Formula, Case, Functional, Remark, log10 of the HPL rate constant k∞ in s⁻¹ at 200 °C, log10 of the HPL rate constant k∞ in s⁻¹ at 300 °C, log10 of the HPL rate constant k∞ in s⁻¹ at 400 °C
gas-phase reaction Cu(NEtMe) → CuH + MeN=CHMe, -, transition-state theory on ωB97M-V//PBE0-D3(BJ), not checked against measurements, -1.5, 1.1, 2.9
gas-phase reaction SiHMe(OEt)2 → SiH2Me(OEt) + MeCHO, -, transition-state theory on r²SCAN-D4//PBE0-D3(BJ), not checked against measurements, -16.1, -11.0, -7.4
gas-phase reaction BH2(NEt2) → BH + HNEt2, -, transition-state theory on CCSD(T)//PBE0-D3(BJ), not checked against measurements; the saddle lies below the separated products, -35.8, -26.4, -20.4
gas-phase reaction GaEt → GaH + C2H4, -, transition-state theory on PBE0-D3(BJ), not checked against measurements; the saddle lies below the separated products, 2.0, 4.2, 5.5
gas-phase reaction TaCl4(NHEt) → TaHCl4 + HN=CHMe, -, transition-state theory on ωB97M(2)//PBE0-D3(BJ), not checked against measurements; the saddle lies below the separated products, -4.6, -1.5, 0.7
gas-phase reaction PH2(iBu) → PH3 + Me2C=CH2, -, transition-state theory on r²SCAN-D4//PBE0-D3(BJ), not checked against measurements, -15.6, -10.4, -6.8
gas-phase reaction BCl2(NHiPr) → BCl2(NH2) + propene, -, transition-state theory on ωB97M(2)//PBE0-D3(BJ), not checked against measurements, -22.8, -16.3, -11.8
the gas-phase reaction Ta(iPr)F4 → TaHF4 + propene, -, transition-state theory on PBE0-D3(BJ), not checked against measurements, -3.3, -0.5, 1.4
the gas-phase reaction BH2(NH2) → BH + NH3, -, transition-state theory on ωB97M(2)//PBE0-D3(BJ), not checked against measurements; the saddle lies below the separated products; the program warned about an electronic state, -37.6, -28.4, -22.1
gas-phase reaction GaH2(OiPr) → GaH + iPrOH, -, transition-state theory on ωB97M-V//PBE0-D3(BJ), not checked against measurements, -12.5, -8.0, -4.7
gas-phase reaction BMe2(nBu) → BHMe2 + C4H8, C4H8: 1-butene, transition-state theory on PBE0-D3(BJ), not checked against measurements; the saddle lies below the separated products, -3.1, -0.3, 1.6
the gas-phase reaction GaH2(OH) → GaH + H2O, -, transition-state theory on ωB97M(2)//PBE0-D3(BJ), not checked against measurements, -14.0, -9.1, -5.7
the gas-phase reaction PH2(OSiMe3) → PH + SiMe3(OH), -, transition-state theory on r²SCAN-D4//PBE0-D3(BJ), not checked against measurements; the products need a change of spin, -15.5, -10.4, -6.8
gas-phase reaction PH2(NiPr2) → PH + HNiPr2, -, transition-state theory on r²SCAN-D4//PBE0-D3(BJ), not checked against measurements; the products need a change of spin, -9.0, -5.0, -2.3
the gas-phase reaction Ge(OiPr)4 → GeH(OiPr)3 + Me2CO, -, transition-state theory on ωB97M(2)//PBE0-D3(BJ), not checked against measurements, -14.2, -9.4, -6.0
gas-phase reaction Nb(NtBu)(OiPr)3 → Nb(NtBu)(OH)(OiPr)2 + propene, -, transition-state theory on ωB97M-V//PBE0-D3(BJ), not checked against measurements, -15.0, -9.9, -6.3